| Compound | Symmetry | Functional | E_form [eV/atom] |
|---|---|---|---|
| LiAg2RuF8 | P2/m | r2SCAN | -1.89 |
| UO(AsO4) | C2/c | r2SCAN+U | -2.47 |
| LaIrPdSn2 | P4/nmm | r2SCAN | -0.79 |
| La3Ni4Al2 | C2/m | r2SCAN | -0.45 |
| KHgZnF6 | P-31c, #163 | r2SCAN | -2.08 |
| YCuZn | C2/m, #12 | r2SCAN | -0.34 |
| Ti2CO | I4_1/amd, #141 | r2SCAN | -1.93 |
| Rh5PdIn6 | Cmmm | r2SCAN | -0.51 |
| Nb2CrSi6 | C222 | r2SCAN | -0.38 |
| RaThN2 | P63/mmc | r2SCAN | -1.28 |
| Co2MnSe4 | Fd-3m, #227 | r2SCAN | -0.48 |
| Sc2CoIr | P4/mmm | r2SCAN | -0.75 |
| Sr4Pd4Si3 | C2/c | r2SCAN | -0.74 |
| TlCu(SeO4)(OH) | P2_1/m, #11 | r2SCAN+U | -0.95 |
| V12Au3Ge | Pmmm, #47 | r2SCAN | -0.18 |
| V3Mo6Cr2 | C2/m, #12 | r2SCAN | -0.03 |